First-principles data

Calculations on hole transport in tetragonal ordered Cd0.5Zn0.5S (space group P-4m2, no. 115) with HSE06 with spin–orbit coupling yield a Seebeck coefficient at 900 K (doping 1e+18 per cm³) of 723 μV/K, a Seebeck coefficient at 900 K (doping 1e+19 per cm³) of 525 μV/K, a Seebeck coefficient at 900 K (doping 1e+20 per cm³) of 332 μV/K and a Seebeck coefficient at 900 K (doping 1e+21 per cm³) of 163 μV/K.
With r2SCAN with spin–orbit coupling, we obtain for hole transport in α-dimagnesium tricarbide a Seebeck coefficient at 900 K (doping 1e+18 per cm³) of 758 μV/K, a Seebeck coefficient at 900 K (doping 1e+19 per cm³) of 560 μV/K, a Seebeck coefficient at 900 K (doping 1e+20 per cm³) of 363 μV/K and a Seebeck coefficient at 900 K (doping 1e+21 per cm³) of 180 μV/K.
Calculations on n-type carriers in tetragonal Cu2O2S2Sr2Zn (space group I4/mmm, no. 139) with HSE06 with spin–orbit coupling yield a Seebeck coefficient at 900 K (doping 1e+18 per cm³) of -456 μV/K, a Seebeck coefficient at 900 K (doping 1e+19 per cm³) of -262 μV/K and a Seebeck coefficient at 900 K (doping 1e+20 per cm³) of -101 μV/K.
Calculations on hole transport in monoclinic CuInMo2O8 (space group C2/c, no. 15) with HSE06 with spin–orbit coupling yield a Seebeck coefficient at 900 K (doping 1e+18 per cm³) of 356 μV/K, a Seebeck coefficient at 900 K (doping 1e+19 per cm³) of 569 μV/K, a Seebeck coefficient at 900 K (doping 1e+20 per cm³) of 378 μV/K and a Seebeck coefficient at 900 K (doping 1e+21 per cm³) of 181 μV/K.